Task: estimate the PBEsol result for GeO4Zr (Cmmm) (+3% uniaxial strain along [100], other dimensions held) (remark: doubtful).
Answer: mean electronic dielectric constant ε_∞ 5.053 and mean long-wavelength refractive index 2.248

Q: What does MACE-MPA-0+D3(BJ) (machine-learned potential) give for wurtzite InSb?
A: The lowest optical phonon frequency at Γ (imaginary shown as negative) is 32.20 cm^-1.

Q: What does PBEsol give for AsGa4N2P (I-42m) (+3% biaxial strain in the (110) plane)?
A: The volume per atom is 16.5 Å³ per atom.

Task: estimate the LDA result for GeSiW (Cmcm) (-0.8% uniaxial strain along [100]).
Answer: lattice parameter a 4.551 Å, cell parameter along the b axis 7.977 Å, lattice constant c 4.587 Å, volumetric mass density 11.35 g cm⁻³, average distance from each atom to its closest neighbor 2.613 Å and d_min(W–first shell) 2.610 Å

Task: estimate the LDA result for PtHgPb (Imma) (on the lattice of PtAlPb).
Answer: electronic DOS in a window of about ±0.2 eV centered on the Fermi energy 0.421 states/eV per atom

Q: What does EAM (force field) give for Fe4Co3Pt (P4/mmm) (remark: doubtful: it relaxed to a cell whose proportions differ from the given one's by over 8%)?
A: The bulk modulus K is 208 GPa.

Q: What does r2SCAN give for LiZn2 (P6/mmm)?
A: The lowest optical phonon frequency at Γ (imaginary shown as negative) is -25.32 cm^-1.

Task: estimate the PET-OMat-S (machine-learned potential) result for NbO10Ta2V (Pm) (-2.4% biaxial strain in the (001) plane, other dimensions held).
Answer: energy relative to the unstrained structure 18.33 meV per atom and average in-plane stress (σ_xx + σ_yy)/2 (tensile > 0) -9.642 GPa

Task: estimate the SevenNet-l3i5 (machine-learned potential) result for CdZn3O4 (Cm).
Answer: bulk modulus K 119 GPa

Task: estimate the r2SCAN result for a sheet of In6SSe5 (-1% biaxial strain in its plane).
Answer: E_vac − E_CBM 4.14 eV

Q: What does PET-OMat-S (machine-learned potential) give for CoCuNi2 (R-3m)?
A: The shear modulus (VRH average) is 81.58 GPa, the Young's modulus (Voigt–Reuss–Hill average) is 212.8 GPa, the single-crystal elastic constant C11 is 322.8 GPa, the single-crystal elastic constant C12 is 124.9 GPa, the single-crystal elastic constant C13 is 99.58 GPa and the single-crystal elastic constant C33 is 337.3 GPa.

Task: estimate the PBEsol result for AsNPb3 (Pnma).
Answer: electronic DOS in a window of about ±0.4 eV centered on the Fermi energy 0.380 states/eV per atom

Q: What does BLYP give for GeNiPt (P3m1) (remark: doubtful: it includes the strain energy of another functional's geometry)?
A: The formation energy per atom is -0.11 eV atom⁻¹.

Task: estimate the PBE result for CoCu5Sn6 (P-3m1) (-2% uniaxial strain along [1-100]).
Answer: average lateral strain 0.726 %

Q: What does r2SCAN give for I3PbTl (Pm-3m)?
A: The shear modulus (VRH average) is 6.55 GPa, the Young's modulus (Voigt–Reuss–Hill average) is 17.47 GPa, the single-crystal elastic constant C11 is 43.67 GPa, the single-crystal elastic constant C12 is 4.45 GPa and the single-crystal elastic constant C44 is 2.46 GPa.

Task: estimate the HSE06 result for Li2MgPb (P63/mmc) (-2.4% biaxial strain in the (10-10) plane).
Answer: theoretical energy band gap 0.00 eV

Task: estimate the GFN1-xTB (tight binding) result for CuPt-ordered Ga0.5Al0.5As (R3m).
Answer: volume per atom 22.8 Å³ per atom

Q: What does PBEsol give for ordered Sn0.5Ge0.5O2 (Pmn21) (-2.4% biaxial strain in the (001) plane, other dimensions held)?
A: The theoretical min. direct gap is 0.975 eV.

Q: What does MACE-MPA-0 (machine-learned potential) give for Ge4NiPd2Pt (Pm)?
A: The volume per atom is 15.9 Å³ per atom.

Q: What does HSE06@PBE give for GeO8SiSn2 (Cmmm)?
A: The theoretical energy band gap is 3.28 eV.

Q: What does PBE give for Co3Ni2Pd5 (P3m1) (+1.5% uniaxial strain along [11-20])?
A: The volume per atom is 13.4 Å³ per atom.

Task: estimate the PBE result for a sheet of GeS2Sb2Te2 (remark: doubtful).
Answer: E_vac − E_CBM 5.02 eV

Q: What does PBE give for C14 Mn2Ti (+2% biaxial strain in the (0001) plane)?
A: The electronic DOS in a window of about ±0.4 eV centered on the Fermi energy is 1.385 states/eV per atom, the energy relative to the unstrained structure is 10.42 meV per atom and the average in-plane stress (σ_xx + σ_yy)/2 (tensile > 0) is 6.444 GPa.

Q: What does PET-OMat-S (machine-learned potential) give for Al3BSb4 (Cm)?
A: The volume per atom is 27.1 Å³ per atom.

Q: What does PBE give for Si4TaTi (F222) (-0.8% uniaxial strain along [100])?
A: The volume per atom is 14.3 Å³ per atom.

Q: What does PBE give for AlAs2Ga2P (P3m1) (-0.5% biaxial strain in the (0001) plane) (remark: doubtful)?
A: The low-frequency dielectric constant is 13.6.

Q: What does PBEsol give for TiTaNbCo9 (P4mm) (+0.8% biaxial strain in the (001) plane)?
A: The lattice strain perpendicular to the (001) planes is -0.791 %.

Q: What does PBEsol give for AlN4Sc2Y (I-4m2) (-1.5% biaxial strain in the (001) plane)?
A: The theoretical min. direct gap is 0.248 eV.

Task: estimate the LDA result for a sheet of InSbSTe2 (on the lattice of BiSbSTe2).
Answer: average distance from each atom to its closest neighbor 2.808 Å, distance between the outermost atomic planes 6.637 Å and mean In-site bond distance (CN = 6) 2.940 Å

Task: estimate the PBEsol result for Cu2Ni (Fm-3m) (remark: without LO-TO splitting).
Answer: highest phonon wavenumber at q = 0 (without LO–TO splitting) 274 cm^-1

Q: What does PET-OMat-S (machine-learned potential) give for ordered SnSe0.4Te0.6 (R-3m) (remark: without LO-TO splitting)?
A: The highest phonon wavenumber at q = 0 (without LO–TO splitting) is 147 cm^-1.

Q: What does PBEsol give for HgMg5Te6 (Cm)?
A: The theoretical min. direct gap is 1.574 eV.